{"compound": "disilicon dinitride oxide (Si₂N₂O)", "space_group": "Cmc2₁", "system": "Al atom occupying a Si lattice site (Al_Si), charge 0, spin 1/2, about C1 symmetry, nucleus: N with 2 Si at 1.76 Å and 1 Al at 1.93 Å, with the most spin", "method": "r2SCAN on HSE06 geometries", "quadrupolar coupling constant CQ for nitrogen-14 [MHz]": 3.73, "atomic spin population (Voronoi partitioning) [electrons]": 0.663}
{"compound": "wurtzite GaN", "space_group": "P63mc", "system": "Si on Ga's site next to a vacancy of Ga, charge +1, spin 3/2, about C1 symmetry, nucleus: N with 3 Ga at 1.93 to 1.94 Å, with the most spin", "method": "r2SCAN on HSE06 geometries", "remark": "a state with opposed spins is lower; the ground state is unsure", "quadrupolar coupling constant CQ for nitrogen-14 [MHz]": 4.10, "atomic spin population (Voronoi partitioning) [electrons]": 0.836}
{"compound": "β-silicon nitride", "system": "P-P pair (P_Si–P_Si), charge +1, spin 1/2, about C1 symmetry, nucleus: N with 2 P at 1.58 to 2.08 Å and 1 Si at 1.73 Å, 2.08 Å from the atom with the most spin", "method": "r2SCAN on HSE06 geometries", "remark": "this charge is never the stable one", "quadrupolar coupling constant CQ for nitrogen-14 [MHz]": -2.72, "atomic spin population (Voronoi partitioning) [electrons]": 0.205}
{"compound": "wurtzite AlN", "space_group": "P63mc", "system": "Si on Al's site, charge 0, spin 1/2, about Cs symmetry, nucleus: N with 1 Si at 1.80 Å and 3 Al at 1.90 to 1.94 Å, 1.8 Å from the atom with the most spin, mean of 2 alike", "method": "r2SCAN on HSE06 geometries", "remark": "this charge is never the stable one", "quadrupolar coupling constant CQ for nitrogen-14 [MHz]": 0.92, "atomic spin population (Voronoi partitioning) [electrons]": 0.073}